RPBE predicts that Cd2SeTe in R3m has an atomic volume of 34.1 Å3/atom.